Calculated properties

Within r²SCAN, CoNi3B4 [Cm] is found to have a mean distance from Co to its 7 nearest neighbours of 2.121 Å and a mean distance from Ni to its 7 nearest neighbours of 2.137 Å.